Calculated properties

- fluorinated anatase TiO2(101), with 5.2 terminal F and 5.2 bridging F per nm², after adsorbing 6.9 HF per nm², 1.16 nm² cell: r²SCAN+rVV10 (remark: a rebuilt layer, which a real surface needn't reach; from a provisional projection) average ICOHP per intact O–Ti backbond prior to modification, for raised surface O coordinated to 2 added H -3.85 eV, mean ICOHP after surface treatment for the intact oxygen–titanium back bonds of a lifted surface O attached to 2 added H -2.91 eV